- Cl on O's site in amorphous In-Ga-Zn oxide (In:Ga:Zn = 2:1:2), at an O site originally bonded to Zn at 1.88 Å, Ga at 2.07 Å, In at 2.16 Å, In at 2.34 Å: DD-PBE0 (remark: a learned potential made the glass; not checked against measurements; one site in one model; one of its charges may have a lower form; includes a lasting rearrangement of the glass) transition level below conduction band (+1/-1) -0.29 eV
- O-site vacancy in an amorphous InGaZnO4 model cooled at 3 K/ps, mean over sites: HISS (remark: a learned potential made the glass; not checked against measurements; leaves out sites that trap nothing, so probably too deep for the whole film; some of its traps are shallow in r2SCAN, and may ionise in a larger cell) transition level below conduction band (+2/0) 0.11 eV, transition level below conduction band (+2/0, after any downhill hop at each charge) 0.03 eV
- interstitial O in amorphous In2O3, at a site where it rests at charge 0 as a peroxide ion, with O bonded to In at 2.17 Å, In at 2.46 Å, In at 2.46 Å, and O bonded to In at 2.12 Å, In at 2.22 Å: DD-PBE0 (remark: a learned potential made the glass; not checked against measurements, and a related check on crystals missed; a single hole may be bound too weakly; one site in one model; may include the glass's own relaxation; includes a lasting rearrangement of the glass) transition level below conduction band (0/-1) 0.72 eV, transition level above valence band (0/-1) 1.94 eV
- O at an interstitial site in amorphous In-Ga-Zn oxide (In:Ga:Zn = 5:1:6 at. ratio), at a site where it rests at charge 0 as a peroxide ion, with O bonded to Zn at 1.97 Å, Zn at 1.99 Å, and O bonded to In at 2.15 Å, In at 2.24 Å: r²SCAN (remark: a learned potential made the glass; not checked against measurements, and a related check on crystals missed; the RPA puts such levels lower in energy; one site in one model; includes a lasting rearrangement of the glass) transition level below conduction band (0/-2) 0.47 eV